- Ge2Si5C5 [Cm], sheared by +3.38% between the [010] and [100] axes: rVV10 density of states within about 0.4 eV of the Fermi level 0.140 states/eV per atom, energy relative to the unstrained cell 0.160 meV/atom, shear stress 0.062 GPa
- In10GaGe [C2]: GGA-PBEsol density of states within about 0.4 eV of the Fermi level 0.464 states/eV per atom
- tungsten triselenide [P6/mmm]: LDA density of states within about 0.4 eV of the Fermi level 0.760 states/eV per atom, shear modulus (Hill average) 32.55 GPa, Young's modulus (Hill average) 83.35 GPa, elastic constant C11 128.9 GPa, elastic constant C12 32.55 GPa, elastic constant C13 20.19 GPa
- TiNbO4 [I4_1md]: GGA-PBE (remark: doubtful) density of states within about 0.4 eV of the Fermi level 0.504 states/eV per atom, spin polarisation near the Fermi level 32.49 %
- CdFeOTe [Cmmm]: GGA-PBEsol density of states within about 0.4 eV of the Fermi level 0.886 states/eV per atom, largest spin moment on one atom 2.800 μB
- gray antimony (Sb): GGA-PBE (remark: doubtful) density of states within about 0.4 eV of the Fermi level 0.162 states/eV per atom
- HfW3C2 [P6_3/mmc], +2% (0001) biaxial strain: WC density of states within about 0.4 eV of the Fermi level 0.773 states/eV per atom, energy relative to the unstrained cell 12.81 meV/atom, mean in-plane stress, positive in tension 7.270 GPa
- TiVC2 [Imma]: r²SCAN density of states within about 0.4 eV of the Fermi level 0.406 states/eV per atom